First-principles data

amorphous SiO₂ with 4.1 OH per 100 Å² of surface, reaction O-H* + Ru(tmm)(CO)3 → O-Ru(CO)3(tmm·H)* (Ru(tmm)(CO)3 = tricarbonyl(trimethylenemethane)ruthenium) at a full inhibitor layer of pivalic acid (bound by tBuCOOH + OH* → C5H9O2* + H2O; 2.8 per nm²), 1.45 nm² surface unit cell, gas-phase pressure of 10 Pa / transition-state theory on optB88-vdW//r2SCAN+rVV10 (remark: not checked against measurements; one patch of a glass that a learned potential made; the slab has a lower form; with estimated vibrations) / log10 of the forward rate constant from the adsorbed state (s⁻¹) at 250 °C: -8.6